Calculated properties

According to r2SCAN+rVV10, Ru(0001) on a calcite-type CaCO3(10−14) substrate (remark: this method failed a lab check: a work of adhesion's change between two substrates) has an interfacial work of separation of 0.810 J/m2, a work of adhesion (limited to the metal's work of cohesion) of 0.814 J/m2 and a contact angle of 138 degrees.

According to r2SCAN+rVV10, cubic GaN(110) deposited on α-CdP2(100) has an interfacial work of separation of 0.728 J/m2, a minimum atom–atom distance between film and substrate of 2.26 Å and an interfacial dipole of 0.535 eV.